Calculated properties

Calculations on iron at the nickel position (Fe(Ni)) in double perovskite Sr2NiWO6 (I4/m) (site fraction 1/4) with DFT (PBEsol) yield a substitution energy E_sub of -0.38 eV.
Calculations on MnFe2B (I-4) with HSE06 hybrid DFT (remark: doubtful: it includes the strain energy of another functional's geometry) yield a formation enthalpy of 0.10 eV per atom.
Calculations on a nanosheet of ZnPS3 with HSEsol yield an E_vac − E_CBM of 3.06 eV.
Calculations on Hg substituting for Zn in Mg3ZnO4 (Imm2) (1 in 8) with HSE06 hybrid DFT yield a calculated largest gap near EF of 3.484 eV and a calculated ε(lowest unoccupied) − ε(highest occupied) of 3.484 eV.
Calculations on FrLi3S2 (P-3m1) with PBE0 yield a calculated band gap of 4.21 eV.
Calculations on an IrCo5(010) slab (Cm) (3.8 Å slab) with HSE06 hybrid DFT yield a calculated band gap of 0.00 eV.
With HISS, we obtain for a VNbO4(001) slab (C2/m) (18.7 Å slab) (remark: doubtful: this k-mesh is coarse for a metal) a VBM depth below vacuum of 6.48 eV.
With optB88-vdW, we obtain for a Pd3AuSb8(0001) slab (R-3) (3.8 Å slab) (remark: doubtful: it includes the strain energy of another functional's geometry) a surface energy of 0.52 J m⁻².
Calculations on a neutral magnesium vacancy (V(Mg)) in SrMgZnGe2 (I-4m2) (25-atom cell, μi = μi(pure element)) with HSE06 hybrid DFT (remark: doubtful: it includes the strain energy of another functional's geometry) yield an E_f of 0.93 eV.
With HSE06 hybrid DFT, we obtain for a (100) film of Fe3Ir (about 8 Å thick ({0001} on the underlying hexagonal axes), with Ru for the outermost Fe) (remark: doubtful) a work function φ of 5.20 eV.
With vdW-DF2, we obtain for a neutral antimony vacancy (V(Sb)) (5-fold site) in Ba2Pd4AuSb3 (P-4m2) (30-atom cell, μi = μi(pure element)) (remark: doubtful: it includes the strain energy of another functional's geometry) an E_f of 1.33 eV.
Calculations on UMoC2 (Pnma) with LDA (VWN) yield an electronic density of states near the Fermi level (within about 0.4 eV) of 0.991 states/eV per atom.